formula  space group  case  theory  result
W2TeSe3  R3m  -  r2SCAN  average volume per atom 23.3 A^3/atom
Ti5Ga2  P21/m  (11-2) surface plane  PBEsol  specific surface energy 2.20 J/m^2
LiSrAs  P63/mmc  -  r2SCAN  ion-clamped dielectric constant (r²SCAN) 7.53
CaY6Mn5O18  P21  -  r2SCAN+U  total magnetic moment per atom 0.63 μ_B/atom
CrTi2VN4  I-4m2  -  r2SCAN  total magnetic moment per atom 0.00 μ_B/atom
Cu2Mg10Zn13Te24  Pm  -  r2SCAN  mass density 4.82 g cm⁻³; E_hull (compound itself excluded from the hull) 30 meV per atom; atomisation energy per atom 2.72 eV/atom
Th2CBr  R-3m  -  r2SCAN+rVV10  average volume per atom 23.0 A^3/atom
Sr2NiIrO6  P21/c  -  r2SCAN+U  largest atomic magnetic moment 1.70 μ_B; spontaneous magnetization 0.00 T; energy of the lowest non-ferromagnetic order relative to the ferromagnetic state -15 meV per magnetic atom
Pb4Ru4O13  F-43m  -  r2SCAN  E_hull (compound itself excluded from the hull) -39 meV per atom; DOS at EF 0.27 per eV per atom
Na3Al2H9  P63/m  -  r2SCAN+rVV10  average volume per atom 14.7 A^3/atom
CsNaAgSb  P-3m1  -  r2SCAN+rVV10  total magnetic moment per atom 0.00 μ_B/atom
OsGa2  I4/mmm  -  r2SCAN  average volume per atom 14.1 A^3/atom
Ir3Sn4I2  P-3m1  -  r2SCAN  total magnetic moment per atom 0.00 μ_B/atom
Mn2HfN3  C2/m  -  r2SCAN  largest atomic magnetic moment 3.65 μ_B; spontaneous magnetization 0.00 T; abs((N_↑ − N_↓)/(N_↑ + N_↓)) at EF 0.00 %; energy of the lowest non-ferromagnetic order relative to the ferromagnetic state -94 meV per magnetic atom
Be7Ge8SiP16  P-4  -  r2SCANh  formation energy -0.26 eV/atom
CaMgO2  Pmmn  -  HSE06  calculated energy band gap 5.95 eV